{"formula": "tetragonal KLiCrO4", "sg": "I-4", "xc": "GGA-PBEsol", "formation energy [eV/atom]": -2.05}
{"formula": "tetragonal NbRu4Al3", "sg": "I41/amd", "xc": "GGA-PBEsol", "formation energy [eV/atom]": -0.65}
{"formula": "rhombohedral K2TeI6", "sg": "R-3", "xc": "rVV10", "formation energy [eV/atom]": -1.09}
{"formula": "tetragonal AuAlOSe", "sg": "P4/nmm", "xc": "RPA@r²SCAN", "formation energy [eV/atom]": -1.01}
{"formula": "trigonal CsMoSO6", "sg": "P312", "xc": "HSE06", "remark": "doubtful: it includes the strain energy of another functional's geometry", "formation energy [eV/atom]": -1.47}
{"formula": "tetragonal Sc5As4Se", "sg": "I4/m", "xc": "GGA-PBEsol", "formation energy [eV/atom]": -1.50}
{"formula": "rhombohedral LaCuSTe", "sg": "R-3m", "xc": "PET-OMat-S (machine-learned potential)", "formation energy [eV/atom]": -1.23}
{"formula": "cubic Cs3SO4Cl", "sg": "P-43m", "xc": "GGA-PBEsol", "formation energy [eV/atom]": -1.88}
{"formula": "orthorhombic LaGd5IrSe2", "sg": "Amm2", "xc": "MACE-MPA-0 (machine-learned potential)", "formation energy [eV/atom]": -0.90}
{"formula": "orthorhombic CuZnGa2", "sg": "Cmcm", "xc": "r²SCAN", "formation energy [eV/atom]": 0.01}
{"formula": "tetragonal Co5Ni3", "sg": "I-4m2", "xc": "r²SCAN", "formation energy [eV/atom]": -0.03}
{"formula": "triclinic ordered K0.25Rb0.75LiTe", "sg": "P-1", "xc": "r²SCAN+rVV10+SOC", "remark": "doubtful: it includes the strain energy of another functional's geometry", "formation energy [eV/atom]": -1.25}
{"formula": "trigonal CsTlZn2P2", "sg": "P-3m1", "xc": "GGA-PBEsol", "formation energy [eV/atom]": -0.22}
{"formula": "monoclinic Cd5Hg2STe6", "sg": "Cm", "xc": "GGA-PBEsol", "formation energy [eV/atom]": -0.31}
{"formula": "rhombohedral TiTaCo3Ir", "sg": "R3m", "xc": "LDA", "remark": "doubtful: it includes the strain energy of another functional's geometry", "formation energy [eV/atom]": -0.39}
{"formula": "tetragonal Ti10Mn8FeRu", "sg": "I4/mmm", "xc": "MACE-MPA-0 (machine-learned potential)", "formation energy [eV/atom]": -0.36}